First-principles data

reaction RhCl(PF3)2(g) → Rh(s) + 2 PF3(g) + 1/2 Cl2(g) by rev-vdW-DF2 (remark: this method missed its lab check, putting depositions too far uphill) -> ΔE_el for the reaction 0.74 eV, free energy of reaction, ΔG_r, at 200 °C and a partial pressure of 1 bar for each gas -0.38 eV, free energy of reaction, ΔG_r, at 300 °C and a partial pressure of 1 bar for each gas -0.58 eV, free energy of reaction, ΔG_r, at 400 °C and a partial pressure of 1 bar for each gas -0.79 eV
reaction Co(acac)2(g) + 2/3 Si3H8(g) → CoSi2(s) + 3 C2H2(g) + 4 CO(g) + 20/3 H2(g), acac: acetylacetonate by r2SCAN+rVV10//rev-vdW-DF2 (remark: this method missed its lab check, putting depositions too far uphill) -> ΔE_el for the reaction 12.89 eV, free energy of reaction, ΔG_r, at 200 °C and a partial pressure of 1 bar for each gas 3.48 eV, free energy of reaction, ΔG_r, at 300 °C and a partial pressure of 1 bar for each gas 1.84 eV, free energy of reaction, ΔG_r, at 400 °C and a partial pressure of 1 bar for each gas 0.18 eV